DFT-PBE gives a (100)-oriented surface of WGeSi (#107) (6.6 Å film) a γ_surf of 2.26 J m⁻². DFT-PBEsol gives the (001) surface of SnS2 (Fd-3m) (7.8 Å film) a γ_surf of 0.38 J m⁻². AM05 gives a (110)-oriented surface of ordered Hf0.5Ti0.5GeSi (#22) (8.7 Å film) (remark: doubtful: it includes the strain energy of another functional's geometry) a γ_surf of 2.09 J m⁻². Experimentally, Nb (Im-3m) has a mean surface energy of 2.1 J/m² (high temperature, near melting point). DFT-PBE gives a (111)-oriented surface of body-centered cubic columbium (17.9 Å film) (remark: doubtful: it includes the strain energy of another functional's geometry) a γ_surf of 2.44 J m⁻². PET-MAD-S 1.6+D3(BJ) (machine-learned potential) predicts that the (11-20) surface of InGa2AlSb4 (P3m1) (8.8 Å film) has a γ_surf of 0.61 J m⁻². DFT-PBE gives a (010)-oriented surface of BaPSe3 (#14) (12.2 Å film) a γ_surf of 0.38 J m⁻². DFT-PBE predicts that a (11-20)-oriented surface of AuPdSn2 (#164) (4.2 Å film) has a γ_surf of 0.61 J m⁻². PW91 predicts that the (010) surface of ZrNb2 (Fmmm) (9.9 Å film) (remark: doubtful: it includes the strain energy of another functional's geometry) has a γ_surf of 1.70 J m⁻². DFT-PBE gives a (001)-oriented surface of orthorhombic platinum monogermanide (12.2 Å film) a γ_surf of 1.12 J m⁻². MACE-MPA-0+D3(BJ) (machine-learned potential) gives a (100)-oriented surface of hafnium germanate (#65) (9.7 Å film) a γ_surf of 1.11 J m⁻². In the lab, TiO2 (rutile, P42/mnm) shows a mean surface energy of 2.2 J/m² (anhydrous surface). DFT-PBE predicts that a (100)-oriented surface of baddeleyite-type titanium(IV) oxide (14.1 Å film) (remark: doubtful: it includes the strain energy of another functional's geometry) has a γ_surf of 1.04 J m⁻². PET-MAD-S 1.6+D3(BJ) (machine-learned potential) gives a (001)-oriented surface of rock-salt silver monochloride (11.2 Å film) a γ_surf of 0.35 J m⁻².